DFT results

Task: estimate the r2SCAN result for AuTi₄S₈ (F4̄3m, cubic).
Answer: Vzz(Au) 0.00 ×10²¹ V/m², Vzz(Ti) 0.97 ×10²¹ V/m², EFG asymmetry (Ti) 0.00, abs(CQ) for Ti 5.80 MHz and highest NQR transition frequency for Ti 1.24 MHz

Q: What does r2SCAN give for Zr₃S (I4̄, tetragonal)?
A: The Vzz(S) is 1.61 ×10²¹ V/m², the EFG asymmetry (S) is 0.75, the abs(CQ) for S is 2.70 MHz and the highest NQR transition frequency for S is 1.47 MHz.

Q: What does r2SCAN give for La6RhZn5 (Immm)?
A: The Vzz(Rh) is 3.90 ×10²¹ V/m² and the EFG asymmetry (Rh) is 0.71.

Q: What does r2SCAN give for PbMgOsO₆ (P312, trigonal)?
A: The Vzz(O) is 5.71 ×10²¹ V/m², the EFG asymmetry (O) is 0.63, the abs(CQ) for O is 3.54 MHz and the highest NQR transition frequency for O is 0.994 MHz.

Task: estimate the r2SCAN result for Al₂AmCmO₆ (Imm2, orthorhombic).
Answer: Vzz(Al) 0.25 ×10²¹ V/m², EFG asymmetry (Al) 0.90, abs(CQ) for Al 0.878 MHz and highest NQR transition frequency for Al 0.236 MHz

Task: estimate the r2SCAN result for Cu2Zn7Ga2 (C2/m).
Answer: Vzz(Cu) -0.83 ×10²¹ V/m², EFG asymmetry (Cu) 0.17, abs(CQ) for Cu 4.43 MHz, highest NQR transition frequency for Cu 2.23 MHz, Vzz(Ga) -3.89 ×10²¹ V/m² and EFG asymmetry (Ga) 0.91

Q: What does r2SCAN give for Sc₄SnGe₂ (I4̄2d, tetragonal)?
A: The Vzz(Ge) is 5.87 ×10²¹ V/m², the EFG asymmetry (Ge) is 0.76, the abs(CQ) for Ge is 27.8 MHz and the highest NQR transition frequency for Ge is 4.41 MHz.

Task: estimate the r2SCAN result for Sc₂RhGa₃ (P6₃/mmc, hexagonal).
Answer: Vzz(Ga) -6.95 ×10²¹ V/m², EFG asymmetry (Ga) 0.22, abs(CQ) for Ga 28.8 MHz and highest NQR transition frequency for Ga 14.5 MHz

Task: estimate the r2SCAN result for Ba₂Sr₃Ca₄ (C2/m, monoclinic).
Answer: Vzz(Ba) -2.32 ×10²¹ V/m², EFG asymmetry (Ba) 0.03, abs(CQ) for Ba 13.3 MHz and highest NQR transition frequency for Ba 6.63 MHz

Task: estimate the r2SCAN+rVV10 result for Zn4TeSe3 (P-43m).
Answer: Vzz(Zn) -0.048 ×10²¹ V/m², EFG asymmetry (Zn) 0.00, abs(CQ) for Zn 0.140 MHz, highest NQR transition frequency for Zn 0.042 MHz, Vzz(Te) 0.00 ×10²¹ V/m² and Vzz(Se) 4.72 ×10²¹ V/m²

Task: estimate the r2SCAN result for BiInMoO6 (P-31c).
Answer: Vzz(O) -3.32 ×10²¹ V/m², EFG asymmetry (O) 0.84, abs(CQ) for O 2.05 MHz and highest NQR transition frequency for O 0.557 MHz

Q: What does r2SCAN+rVV10 give for C₁₁H₉F₂N₃O (P1̄, triclinic)?
A: The Vzz(O) is -17.7 ×10²¹ V/m², the EFG asymmetry (O) is 0.23, the abs(CQ) for O is 11.0 MHz and the highest NQR transition frequency for O is 3.26 MHz.

Q: What does r2SCAN give for SrMnRuGe₂ (I4̄m2, tetragonal)?
A: The Vzz(Ge) is 8.75 ×10²¹ V/m², the EFG asymmetry (Ge) is 0.01, the abs(CQ) for Ge is 41.5 MHz and the highest NQR transition frequency for Ge is 6.91 MHz.

Task: estimate the r2SCAN result for SrCaRhCu (Amm2).
Answer: Vzz(Sr) 4.18 ×10²¹ V/m², EFG asymmetry (Sr) 0.03, abs(CQ) for Sr 30.9 MHz, highest NQR transition frequency for Sr 5.14 MHz, Vzz(Ca) -2.09 ×10²¹ V/m² and EFG asymmetry (Ca) 0.75

Task: estimate the r2SCAN result for Sr₃Al₂Ge₂ (Immm, orthorhombic).
Answer: Vzz(Al) -1.20 ×10²¹ V/m², EFG asymmetry (Al) 0.34, abs(CQ) for Al 4.25 MHz, highest NQR transition frequency for Al 1.25 MHz, Vzz(Ge) -1.66 ×10²¹ V/m² and EFG asymmetry (Ge) 0.13

Q: What does r2SCAN give for Zr₆C₂NSe₃ (C2/m, monoclinic)?
A: The Vzz(C) is 0.21 ×10²¹ V/m², the EFG asymmetry (C) is 0.03, the Vzz(N) is 0.14 ×10²¹ V/m², the EFG asymmetry (N) is 0.37, the abs(CQ) for N is 0.069 MHz and the highest NQR transition frequency for N is 0.058 MHz.